Computed values

compound & system & theory & remark & isotropic ¹⁷⁷Hf hyperfine coupling a [MHz] & axial ¹⁷⁷Hf hyperfine coupling b (A∥ = a + 2b) [MHz] \\
\hline
m-hafnium(IV) oxide & $\mathrm{Li_{Hf}}$, charge -2, spin 1/2, about C1 symmetry, nucleus: Hf with 7 O at 2.04 to 2.26 Å, 4.76 Å from the atom with the most spin & HSE06 & this charge is never the stable one; the isotropic part lacks core polarization & 0.88 & 0.53 \\